DFT results

rhombohedral Na4LiCe3O8 [R-3m, #166] / r2SCAN+U / unscreened plasma frequency: 0.30 eV / Fermi velocity vF (rms): 0.34 ×10⁵ m/s / interconnect figure of merit ρλ: 189 ×10⁻¹⁶ Ω m² / minimum plasma energy ħω_p: 0.05 eV / largest intraband plasma frequency: 0.37 eV / ρλ product along the best axis: 127 ×10⁻¹⁶ Ω m²
BaCaCuSb2 [Cmc21] / r2SCAN+rVV10 / free-carrier plasma energy without interband screening: 2.42 eV / minimum unscreened plasma energy over polarizations: 1.61 eV / lowest-energy plasmon: 1.28 eV / above-plasmon transparency window width: 0.00 eV / solar absorptance of an opaque sample: 65 % / VLT (10 nm film): 49 %
Bi2FeHfO6 [P21/c] / HSE06 / calculated smallest valence-to-conduction band separation at the same k-point: 2.95 eV / calculated SOC-corrected band gap: 2.31 eV
triclinic C16H8F4I2N4 [P-1, #2] / r2SCAN+rVV10 / shear modulus: 7.7 GPa / Young modulus: 19.9 GPa / Poisson ratio (ν): 0.29 / crystallographic density Dx: 2.36 g cm⁻³ / hydrostatic bulk modulus: 11.9 GPa / elastic anisotropy (universal index): 12